DFT results

When a Si dangling bond (backed by three O) with added SH near the interface of SiO2 on Si0.75Ge0.25(110) strained to Si (4.3 Å deep in a-SiO2, measured from interface 2) is calculated with r²SCAN (remark: one site in one model; the site was built around H, so may be tight; a lower structure may be missing; not checked against measurements), the passivation reaction energy (negative if exothermic) exchanging atoms with orthorhombic S8 and H2 molecules (Fermi level at mid-gap of Si0.75Ge0.25) is -2.30 eV and the energy of passivation by H2S with release of 1/2 H2 (exothermic if negative), Fermi level at mid-gap of Si0.75Ge0.25 is -2.02 eV.
We ran r²SCAN on near-interface Si dangling bond (N3 backbonds) + SH, Si3N4 on polar GaN (1.0 Å from the N-face GaN (000-1) interface (interface 2) into the amorphous Si3N4) (remark: one site in one model; the site was built around H, so may be tight; a lower structure may be missing; the passivant also bonds to other atoms; the passivant doesn't stay bonded at the defect; the defect moves or rebonds away from this site; not checked against measurements) and found that its passivation reaction energy (negative if exothermic) exchanging atoms with orthorhombic S8 and H2 molecules (Fermi level at mid-gap of GaN) is -1.14 eV and its energy of passivation by H2S with release of 1/2 H2 (exothermic if negative), Fermi level at mid-gap of GaN is -0.86 eV.